Calculated properties

aqueous cleavage of the Si-Si bond of SiH-Si at a corner of a ten-atom cage cut from silicon and capped with H, as on a (111) face (a cluster model of silicon) by HF, 3 additional explicit water molecules, 1 M etchant, associative mechanism / ωB97M-V/SMD//B3LYP-D4 (remark: this method missed its lab check) / complexation free energy at 25 °C (reactant complex minus separated reactants): 28.1 kJ mol⁻¹ / Gibbs free energy of the first transition state (Si-F bond formation and 2 H transfers) relative to the separated reactants at 25 °C: 85.4 kJ mol⁻¹ / free-energy change at 25 °C on going from the separated reactants to the second transition state (in which Si–Si breaks and H is transferred): 124.5 kJ mol⁻¹ / Gibbs free energy of the product complex relative to the separated reactants at 25 °C: -17.0 kJ mol⁻¹
Ge–O bond cleavage by aqueous F⁻ in Ge(OH)<sub>3</sub>-OSiH<sub>3</sub> (a cluster model of SiGe oxide), 3 additional explicit water molecules, 1 M etchant, associative mechanism / DLPNO-CCSD(T)/CBS//B3LYP-D4 plus ωB97M-V/SMD solvation (remark: this method missed its lab check) / complexation free energy at 25 °C (reactant complex minus separated reactants): 16.8 kJ mol⁻¹ / G<sub>rel</sub> of the 1st TS (forming Ge–F bond, 25 °C, zero at separated reactants): 25.5 kJ mol⁻¹ / relative Gibbs energy of the intermediate adduct (25 °C, separated reactants taken as zero): 16.0 kJ mol⁻¹ / ΔG<sub>TS2</sub> relative to the free reactants (Ge-O breaking, T = 25 °C): 59.9 kJ mol⁻¹ / Gibbs free energy of the product complex relative to the separated reactants at 25 °C: 30.7 kJ mol⁻¹
the aqueous cleavage of the Si-N bond of Si(OH)2-NH in the ring Si(OH)2NH(SiH2NH)2 (a cluster model of silicon nitride) by water, 3 further explicit waters, in pure water, direct path with no adduct / ωB97M-V/C-PCM//B3LYP-D4 (remark: this method missed its lab check) / complexation free energy at 25 °C (reactant complex minus separated reactants): 15.4 kJ mol⁻¹ / Gibbs energy of activation Δ‡G with respect to the separate reactants (Si-O forms as Si-N breaks, transfer of 3 H, T = 25 °C): 101.7 kJ mol⁻¹ / Gibbs free energy of the product complex relative to the separated reactants at 25 °C: -26.3 kJ mol⁻¹
the aqueous cleavage of the Ge-H bond of GeH(GeH3)2-H (a cluster model of germanium) by HF, 1 further explicit water, etchant at 1 mol/L, direct path with no adduct / r2SCAN-D4/SMD//B3LYP-D4 (remark: this method missed its lab check) / complexation free energy at 25 °C (reactant complex minus separated reactants): 26.2 kJ mol⁻¹ / ΔG‡ vs. separated reactants (Ge–F formation, Ge–H cleavage, H transfer, 25 °C): 159.7 kJ mol⁻¹ / Gibbs free energy of the product complex relative to the separated reactants at 25 °C: 9.6 kJ mol⁻¹
aqueous cleavage of the Ge-S bond of Ge(OH)3-SGeH3 (a cluster model of sulfur-passivated germanium) by H3PO4, 3 additional explicit water molecules, 1 M etchant, associative mechanism / LC-ωPBE-D3(BJ)/SMD//B3LYP-D4 (remark: this method missed its lab check) / complexation free energy at 25 °C (reactant complex minus separated reactants): 26.9 kJ mol⁻¹ / Gibbs energy of activation for TS1 measured from the separated reactants (Ge-O formation and H transfer, 25 °C): 66.9 kJ mol⁻¹ / relative Gibbs energy of the intermediate adduct (25 °C, separated reactants taken as zero): 27.5 kJ mol⁻¹ / Gibbs free energy of TS2 (Ge–S bond cleavage with H transfer) relative to the separated reactants at 25 °C: 82.3 kJ mol⁻¹ / Gibbs free energy of the product complex relative to the separated reactants at 25 °C: 32.3 kJ mol⁻¹
the aqueous oxidation of the Si-Si bond of Si(SiH3)(NH2)(OH)-SiH3 (a cluster model of silicon with nitrogen) by H2O2, 3 further explicit waters, etchant at 1 mol/L, multistep oxidation / PBE0-D3(BJ)/SMD//B3LYP-D4 (remark: this method missed its lab check) / complexation free energy at 25 °C (reactant complex minus separated reactants): 23.3 kJ mol⁻¹ / Gibbs free energy of the first transition state (Si-O bond formation and 4 H transfers) relative to the separated reactants at 25 °C: 55.6 kJ mol⁻¹ / relative Gibbs energy of the intermediate adduct (25 °C, separated reactants taken as zero): -7.1 kJ mol⁻¹ / G(TS2) − G(separated reactants) for Si–O bond making, Si–Si and O–O bond breaking and H transfer at 25 °C: 36.3 kJ mol⁻¹ / Gibbs free energy of the product complex relative to the separated reactants at 25 °C: -511.9 kJ mol⁻¹
the aqueous oxidation of the Si-H bond of SiHF2-H by H2O2, 3 further explicit waters, etchant at 1 mol/L, multistep oxidation / DLPNO-CCSD(T)/CBS//B3LYP-D4 plus ωB97M-V/SMD solvation (remark: this method missed its lab check) / complexation free energy at 25 °C (reactant complex minus separated reactants): 28.7 kJ mol⁻¹ / Gibbs energy of activation for TS1 measured from the separated reactants (Si-O formation and H transfer, 25 °C): 48.9 kJ mol⁻¹ / relative Gibbs energy of the intermediate adduct (25 °C, separated reactants taken as zero): 41.6 kJ mol⁻¹ / Gibbs energy of the second transition state relative to the separated reactants (Si-O forms, H-O forms, Si-H breaks, O-O breaks and H transfer, 25 °C): 88.2 kJ/mol / Gibbs free energy of the product complex relative to the separated reactants at 25 °C: -445.2 kJ mol⁻¹
reaction of H3PO4 with NbO(OH)2–ONbO(OH)2 (model compound for Nb2O5) that cleaves the Nb–O linkage in aqueous solution, 3 additional explicit H₂O, etchant at 1 mol L⁻¹, path starting with binding of the new group at the metal center / r2SCAN-D4/SMD//B3LYP-D4 (remark: this method missed its lab check; includes the metal's uptake of water; the metal may hold too few waters; forms with a further bridge, which can be much lower, were left out) / complexation free energy at 25 °C (reactant complex minus separated reactants): -4.3 kJ mol⁻¹ / G<sub>rel</sub> of the 1st TS (forming Nb–O bond, 25 °C, zero at separated reactants): 0.3 kJ mol⁻¹ / relative Gibbs energy of intermediate 1 (bond intact, new group other than H2O on the metal center, 25 °C, separated reactants = 0): -16.2 kJ mol⁻¹ / ΔG of the second intermediate vs. separated reactants (bond intact, new ligand other than H2O on the metal, 25 °C): -52.4 kJ mol⁻¹ / TS3 Gibbs energy vs. free reactants (2 H transfers, 25 °C): -34.6 kJ mol⁻¹ / ΔG of INT3 vs. separated reactants (bond intact, new ligand other than H2O on the metal, 25 °C): -28.1 kJ mol⁻¹
OH⁻-mediated Si–Si scission of SiH<sub>2</sub>(OH)-Si(SiH<sub>3</sub>)(GeH<sub>3</sub>)<sub>2</sub> (a cluster representing SiGe) in aqueous medium, 3 additional explicit water molecules, 1 M etchant, direct pathway without adduct formation / r2SCAN-D4/SMD//B3LYP-D4 (remark: this method missed its lab check) / complexation free energy at 25 °C (reactant complex minus separated reactants): -15.9 kJ mol⁻¹ / Gibbs free energy of TS1 (Si–O formation, Si–Si cleavage and H transfer) relative to the separated reactants at 25 °C: 51.7 kJ mol⁻¹ / G<sub>rel</sub> of the intermediate after bond scission and attachment of a new group to the center (25 °C, reference: separated reactants): -36.2 kJ mol⁻¹ / relative free energy of the second transition structure (H transfer) at 25 °C, with the sum of the isolated reactants set to zero: -28.9 kJ mol⁻¹ / Gibbs free energy of the product complex relative to the separated reactants at 25 °C: -87.9 kJ mol⁻¹
the aqueous cleavage of the In-P bond of In(OH)2(H2O)-PH2 (a cluster model of InP) by HF, no further explicit waters, etchant at 1 mol/L, a path on which the metal first binds the new group / r2SCAN-D4/SMD//B3LYP-D4 (remark: this method missed its lab check; includes the metal's uptake of water; the metal may hold too few waters) / complexation free energy at 25 °C (reactant complex minus separated reactants): -38.0 kJ mol⁻¹ / Gibbs energy of the first transition state relative to the separated reactants (2 H transfers, 25 °C): 41.4 kJ/mol / Gibbs energy of the first intermediate relative to the separated reactants (with the bond whole and no new group other than water on the metal, 25 °C): 11.6 kJ/mol / Gibbs energy change from the separated reactants to transition state 2 (formation of the In–F bond accompanied by hydrogen transfer) at 25 °C: 33.1 kJ mol⁻¹ / ΔG of the second intermediate vs. separated reactants (bond intact, new ligand other than H2O on the metal, 25 °C): -14.4 kJ mol⁻¹ / Gibbs free energy of TS3 (In-P bond cleavage) relative to the separated reactants at 25 °C: 8.3 kJ mol⁻¹
the aqueous oxidation of the Ge-Si bond of GeH(SiH3)F-SiH3 (a cluster model of SiGe) by H2O2, 3 further explicit waters, etchant at 1 mol/L, multistep oxidation / ωB97M-V/C-PCM//B3LYP-D4 (remark: this method missed its lab check) / complexation free energy at 25 °C (reactant complex minus separated reactants): 23.3 kJ mol⁻¹ / Gibbs free energy of the first intermediate (bond intact) relative to the separated reactants at 25 °C: 81.6 kJ mol⁻¹ / free energy of INT2 (bond broken, no replacement group bound) with respect to the isolated reactants at 25 °C: 71.8 kJ mol⁻¹ / Gibbs energy of the third transition state relative to the separated reactants (Ge-O forms, O-O breaks and 2 H transfers, 25 °C): 106.3 kJ/mol / Gibbs free energy of the product complex relative to the separated reactants at 25 °C: -432.1 kJ mol⁻¹
the aqueous cleavage of the Zr-O bond of Zr(OH)3-OZr(OH)3 (a cluster model of ZrO2) by H3PO4, 3 further explicit waters, etchant at 1 mol/L, a path on which the metal first binds the new group / LC-ωPBE-D3(BJ)/SMD//B3LYP-D4 (remark: this method missed its lab check; includes the metal's uptake of water; the metal may hold too few waters; forms with a further bridge, which can be much lower, were left out) / complexation free energy at 25 °C (reactant complex minus separated reactants): -84.7 kJ mol⁻¹ / G<sub>rel</sub> of the 1st TS (forming Zr–O bond, 25 °C, zero at separated reactants): -77.2 kJ mol⁻¹ / relative Gibbs energy of intermediate 1 (bond intact, new group other than H2O on the metal center, 25 °C, separated reactants = 0): -121.7 kJ mol⁻¹ / free energy of the second transition state (formation of the Zr–O bond) relative to the isolated reactants at 25 °C: -79.1 kJ mol⁻¹ / ΔG of the second intermediate vs. separated reactants (bond intact, new ligand other than H2O on the metal, 25 °C): -115.1 kJ mol⁻¹ / TS3 Gibbs energy vs. free reactants (2 H transfers, 25 °C): -74.0 kJ mol⁻¹